Formula  Case  Theory  Remark  Surface-normal component of the infrared intensity per cell [km/mol]
a-SiO2 with 4.1 surface OH sites per nm²  band of the Si-O stretch of OH bonded to Si (mixed with the bend of OH bonded to Si; motion of the slab's own bonds; the higher in wavenumber of 2 such; one mode per cell) at the reacting site before the step O-H* + O-Hf(NEtMe)3* → (O)2Hf(NEtMe)2* + HNEtMe (earlier: Hf(NEtMe)4 binds at O-H and loses NEtMe as HNEtMe), cell covering 1.5 square nanometres  PBEsol  not checked against measurements; one small patch, and a learned potential made the glass  42